Computed values

When B2AsP in I-42d is calculated with HSE06+D3, the volume is 12.2 Å³/atom.

When Hf₂MnHg₂ in No. 139 is calculated with r²SCAN, the net moment is 0.00 μB/atom.

We ran r2SCAN+rVV10 on Cs₆OTe in No. 166 and found that its energy of formation is -0.93 eV/atom.

When the (102) surface of CuZn2CoS4 in I-42m is calculated with r²SCAN, the work function is 5.77 eV.

When Ir₂CuP₂Br in No. 139 (face: (0 0 1)) is calculated with r²SCAN (remark: with most of the surface rearranged), the share of the equilibrium shape on {001} is 67 %.

We ran HSE on Ag₂In₂TeSe₃ in No. 5 and found that its calculated least direct gap is 0.92 eV.

We ran r2SCAN, averaged at 300 K, over all directions on Li2BeSiSe4 in I-4 and found that its mean hole mass is 0.73 mₑ.

When InReO4 in I41/a is calculated with r²SCAN, the density is 5.77 g/cm³, the energy above competing phases is 193 meV/atom and the cohesive energy is 5.13 eV/atom.

When the (131) face of Na₃ScIn₂S₆ in No. 12 (against: water) is calculated with r²SCAN, the semilocal ionisation energy is 5.71 eV and the semilocal electron affinity is 3.43 eV.

When Tl₄Ca₈MnTa₁₀NbO₃₉ in No. 1 is calculated with r2SCAN+U, the bulk modulus is 79 GPa.

We ran r²SCAN on BaCo₂Al₉ in No. 191 and found that its volume is 17.7 Å³/atom.

When Ba2Lu2Se5 in Cmc21 is calculated with r²SCAN, the shear modulus is 21 GPa and the Young's modulus is 55 GPa.

We ran r2SCAN+rVV10 on the (103) face of Y₂W₅O₂ in No. 139 and found that its surface energy is 2.86 J/m2.

We ran r²SCAN on V₅S₉ in No. 5 and found that its energy of formation is -1.09 eV/atom.

When Ti₂SiB₂ in No. 194 is calculated with r²SCAN, the net moment is 0.00 μB/atom.

When Ba₇PoS₆ in No. 148 is calculated with r2SCAN+rVV10, the energy of formation is -2.33 eV/atom.